First-principles data

Task: estimate the r2SCAN meta-GGA result for orthorhombic MgRuSe₄ (space group #33).
Answer: net magnetization 0.0 μB/atom

Task: estimate the r²SCAN+U result for rhombohedral Ag₃Cu₁₂NaO₈ (space group #166).
Answer: net magnetization 0.0 μB/atom

Task: estimate the r2SCAN meta-GGA result for cubic LaLiMg₂ (space group #225).
Answer: net magnetization 0.0 μB/atom

Task: estimate the DFT (PBEsol) result for hexagonal B₂IrTa (space group #187).
Answer: net magnetization 0.0 μB/atom

Task: estimate the r²SCAN+U+rVV10 result for tetragonal CuNi₃O₄ (space group #140).
Answer: net magnetization 0.0 μB/atom

Q: What does r²SCAN+rVV10 give for AlNOF4 (space group P4bm)?
A: The net magnetization is 0.0 μB/atom.

Q: What does rev-vdW-DF2 give for LiMg2B4 (space group R-3m)?
A: The net magnetization is 0.0 μB/atom.

Task: estimate the r²SCAN+rVV10 result for rhombohedral AsCuKZn (space group #160) (remark: the magnetic order is undecided).
Answer: net magnetization 0.2 μB/atom